Formula  Space group  experimental value  Functional  Result
CsCl-type CoSi  Pm-3m  CoSi (P213): formation enthalpy = -100 kJ/mol, or -0.52 eV/atom (298 K)  DFT-LDA  heat of formation -0.53 eV atom⁻¹
Ca4HfGe3O12  P-1  -  evGW0@r2SCAN  theoretical E_g (direct) 5.868 eV